{"compound": "MoPO4", "space_group": "No. 63", "method": "r2SCAN+U", "E_f [eV per atom]": -2.34}
{"compound": "WSrO4", "space_group": "No. 141", "system": "gap: G0W0", "method": "G₀W₀@r2SCAN", "calculated smallest direct gap from G₀W₀, neglecting the electron–hole interaction [eV]": 7.42}